1. chalcopyrite ZnGeSb2 [I-42d]: DFT-PBEsol elastic constant C44 35.32 GPa, highest zone-center phonon frequency of the computed cell 223.2 cm⁻¹, Poisson's ratio νH in the Hill approximation 0.275, longitudinal wave velocity of the polycrystalline aggregate 3.979 km/s, shear sound speed (polycrystalline) 2.218 km/s, θD^el 241.7 K
2. tetragonal HfAsP [P4/nmm, no. 129]: optB88-vdW average DOS within approximately ±0.4 eV of the Fermi level 0.317 states/eV per atom
3. rhombohedral Pt4Rh(10-11) surface [R-3m, no. 166], 9.5 Å thick film: r²SCAN+SOC (remark: doubtful: it includes the strain energy of another functional's geometry) surface energy per unit area 2.1 J/m2
4. tetragonal AlAu3Mn2(1 1 0) surface [P4mm, no. 99], 7.1 Å thick film: optB88-vdW (remark: doubtful) spin polarization near EF -22.33 %
5. hexagonal MoNb3N4 [P-6m2, no. 187]: MS1 average DOS within approximately ±0.4 eV of the Fermi level 0.323 states/eV per atom
6. thortveitite (Sc2Si2O7), Bi_{Si}, 1/8 substitution: DFT-PBEsol net spin magnetization integrated over the cell 1 μ_B, largest local magnetic moment (spin contribution) 0.309 μ_B
7. monoclinic Zn13Ni [C2/m, no. 12]: DFT (LDA) average DOS within approximately ±0.4 eV of the Fermi level 0.233 states/eV per atom
8. Ti2Ir5Rh [I4/mmm]: PET-MAD-S 1.6 (machine-learned potential) formation enthalpy -0.8 eV per atom
9. orthorhombic ErSCl [Pmmn, no. 59], nanosheet, thickness 1 layer: r²SCAN+D3(BJ) electron affinity χ 6.1 eV
10. triclinic In2Au2Ca [P-1, no. 2], Cd_{In} (5-fold site), 1/12 substitution: r²SCAN+SOC average DOS within approximately ±0.4 eV of the Fermi level 0.281 states/eV per atom
11. hexagonal GaIrFe [P-62m, no. 189]: hybrid DFT (HSE06) average DOS within approximately ±0.2 eV of the Fermi level 0.273 states/eV per atom, spin polarization near EF -14.98 %, largest local magnetic moment (spin contribution) 3.465 μ_B
12. monoclinic Al3GaIn3P7 [Cm, no. 8], V_{In}× (site 1 of 3), cell size N_atoms = 42: DFT-PBEsol (remark: doubtful) net spin magnetization integrated over the cell 0.232 μ_B, largest local magnetic moment (spin contribution) 0.061 μ_B
13. monoclinic Mo3WSe4Te4 [Cm, no. 8]: rVV10 (remark: doubtful) electron band mass 0.63 m_0
14. Ti2TaNi2Al5 [P4/mbm], (101) surface, 7.1 Å film: AM05 vacuum work function 3.7 eV
15. triclinic Bi2RbBr7(1 1 0) surface [P-1, no. 2], 12.7 Å thick film: HISS (remark: doubtful: it includes the strain energy of another functional's geometry) surface energy per unit area 0.1 J/m2
16. monoclinic PtRaBr2Cl4 [C2, no. 5]: DFT (r2SCAN) (remark: doubtful) electron band mass 0.52 m_0
17. rhombohedral Sb2Se2Te [R3m, no. 160]: HSE06+D3(BJ) calculated largest gap near EF 0.619 eV, calculated energy separation between the highest filled and lowest empty states 0.619 eV
18. trigonal NiCo2HfSi5 [P3m1, no. 156], N_{i}×, relative to the pure elements, supercell of 36 atoms: DFT-PBEsol ΔEf -1.2 eV
19. alpha-AuTi, Mo_{Ti}, 1/16 substitution: hybrid DFT (HSE06) substitutional energy 1.3 eV
20. NbS [P-3m1], V substituting for Nb, 1 in 18: hybrid DFT (HSE06) substitutional energy 0.4 eV
21. monoclinic Bi2SrO4 [C2/m, no. 12], Na_{Sr}, 1/4 substitution: PBEsol+SOC net spin magnetization integrated over the cell 0.997 μ_B, largest local magnetic moment (spin contribution) 0.296 μ_B, maximum absolute local orbital moment 0.007 μ_B
22. Ca5MgS6 [C2/m], (010) surface, 11.8 Å film: DFT-PBEsol ionisation energy 4.4 eV
23. monoclinic ZnSeF(1 0 0) surface [C2, no. 5], 17.0 Å thick film: HSEsol electron affinity χ 4.1 eV
24. Ru4Zn2SnGe [P4/mmm], neutral Zn-on-Ge antisite, 32-atom cell: DFT (r2SCAN) average DOS within approximately ±0.4 eV of the Fermi level 0.940 states/eV per atom